Calculations on hydroxylated bixbyite In2O3(111), with 3.4 bridging OH per nm², after adsorbing 4.5 HCl per nm² (1.78 nm² cell) with r²SCAN+rVV10 (remark: a rebuilt layer, which a real surface needn't reach) yield a pre-modification mean Bader charge of surface O that becomes bonded to 1 added H of -1.26 e, an avg. Bader partial charge, surface O carrying 1 added H, after modification of -1.25 e, a mean O–In back-bond length before modification, for back bonds that stay intact, surface O bonded to 1 of the added H of 2.172 angstrom and a mean bond distance from surface O carrying 1 added H to its back-bonded In neighbours, intact bonds, after modification of 2.244 angstrom.
With transition-state theory on optB88-vdW//r²SCAN+rVV10, we obtain for ethanethiol adsorbed on clean Mo(110) surface (1.12 nm² supercell, gas pressure 10 Pa) (remark: not checked against measurements) a log10(equilibrium coverage) of the molecularly adsorbed species at 250 °C, as a fraction of sites and with reactions neglected of 0.0.
With transition-state theory on HSE06-D3(BJ)//r²SCAN+rVV10, we obtain for the reaction O-[C4H12NSi]* + Hf(OiPr)4 → O-Hf(OiPr)3* + [C4H12NSi]OiPr (Hf(OiPr)4 = tetraisopropoxohafnium) at a full inhibitor layer of bis(dimethylamino)dimethylsilane (bound by SiMe2(NMe2)2 + H* → SiC4H12N* + C2H7N; 2.1 per nm²), less one molecule per cell, on amorphous SiO$_{2}$ surface with an OH density of 4.1 nm⁻² (1.45 nm² supercell, gas pressure 10 Pa) (remark: not checked against measurements; an unconfirmed saddle; crowded by its periodic images; one patch of a glass that a learned potential made; the reference layer relaxed to a lower form; the slab has a lower form; with estimated vibrations) a log10[k(250 °C)/s⁻¹] for the adsorbed precursor state reacting of -6.4.
With r²SCAN+rVV10, we obtain for wurtzite Al0.75Sc0.25N with Hf on 6.25% of the cation sites and compensating vacancies on 2.08% of the cation sites ((0001) film at +2% biaxial strain, one quasi-random Al32Sc12Hf3N48 cell, single domain) (remark: not checked against measurements) a piezoelectric coefficient e$_{31}$ of -0.63 C/m2, a piezoelectric coefficient e$_{15}$ of -0.09 C/m2 and an e31,f of -3.05 C/m2.
Calculations on an isolated slab with 4 metal-atom layers built from bulk P21/c ZrO$_{2}$ in the ($\bar{1}$01) orientation (nothing adsorbed on either face) with r²SCAN+rVV10 (remark: not checked against measurements; the film left that phase as it relaxed, and what it became depends on the search) yield an effective coordination number in cation layer 1 from the surface, averaged over both faces of 5.0 and an effective coordination number in cation layer 2 from the surface, averaged over both faces of 7.2.
With HSE06 on r²SCAN+rVV10 geometries, we obtain for an antiparallel bilayer of MoS2 in AbA BaB stacking (site letters run upward through the stack, cations lowercase and anions uppercase) (remark: not checked against measurements) a calculated E$_{gap}$ of 1.76 eV.
Calculations on the gas-phase reaction Ni(CO)3(NCMe) → Ni(CO)3 + MeCN (NCMe: acetonitrile) with a collision-limit estimate on ωB97M-V//PBE0-D3(BJ) (remark: not checked against measurements; unsure, as CCSD(T) disagrees; at the collision or kT/h limit) yield an upper bound on log10(k∞/s⁻¹) at 400 °C of 13.1.
Calculations on V_N near the Si$_{3}$N$_{4}$/Si(001) interface (0.1 Å into the Si from interface 1, total charge +2, reaction: H in the N vacancy → the vacancy + H on a nearby anion) with r²SCAN + harmonic transition-state theory (remark: one path at one site in one model; the products have a lower arrangement; only H's modes are counted; no tunnelling; not checked against measurements) yield a k$_{r}$,H/k$_{r}$,D at 125 °C of 5.0 and a k$_{r}$,H/k$_{r}$,D at 400 °C of 2.6.
With HSE06 (partly with r²SCAN force constants) + T-matrix and Boltzmann transport, we obtain for Cl on P's site in zinc-blende BP [F-43m] (charge +2, no free-carrier scattering, 1e20 defects/cm³) (remark: the same calculation in r2SCAN missed its lab check on dopants that give free carriers; from a small supercell, whose images affect the defect strongly) a lattice thermal conductivity κ$_{L}$ at 300 K in the mass-only approximation for defect scattering of 515 W m⁻¹ K⁻¹ and a lattice thermal conductivity κ$_{L}$ at 300 K including only the force-constant perturbation of the defect of 193 W m⁻¹ K⁻¹.
Calculations on gaseous CuCp(NMe3) (name: (cyclopentadienyl)(trimethylamine)copper) with B2GP-PLYP-D3(BJ)//ωB97X-D3(BJ) (remark: not checked against measurements; the double hybrid and the other functionals disagree) yield a vertical ionization energy of 7.60 eV.
Calculations on an Al atom (bonded to 4 O at 1.77 to 1.79 Å; 0.8 Å into the amorphous Al2O3 from the interface) in a stack of non-crystalline Al$_{2}$O$_{3}$ on (11$\bar{2}$0)-oriented ZnO with PBEsol ΔSCF on HSE06 geometries (remark: atoms' shifts narrowly missed their lab check; one small model of the interface; the frozen core made Al's shifts 12% off in test molecules) yield an Al 2p binding energy shift relative to the average inside the amorphous Al$_{2}$O$_{3}$ of -0.11 eV, an initial-state (IS) term of the Al 2p core-level shift (CLS) with the mean line inside the amorphous Al$_{2}$O$_{3}$ taken as zero of -0.01 eV and an electronic relaxation contribution to the Al 2p BE shift from the average over interior aluminum atoms of the amorphous Al$_{2}$O$_{3}$ of -0.10 eV.
Calculations on Al(CH$_{3}$) on Pt(111) with optB88-vdW//rev-vdW-DF2 (remark: the same calculation in rev-vdW-DF2 missed its lab check) yield a formation energy referenced to solid Al and gas-phase CH$_{4}$ and H$_{2}$ of -2.12 eV.